{"compound": "glassy InGaZnO4", "system": "Ga atom (bonded to 4 O at 1.84 to 1.87 Å), quenched sample no. 1, free of defects", "method": "r²SCAN with semicore states", "remark": "such values missed their lab check; a learned potential made the glass", "quadrupole coupling C_Q of ⁷¹Ga [MHz]": -9.0}